Simulation summary

r²SCAN predicts that Sr2Pt2GaSn3 (Cm) has a reflectivity (450 nm) of 46 %, a reflectivity (550 nm) of 46 %, a reflectivity (633 nm) of 47 % and a reflectivity (650 nm) of 47 %.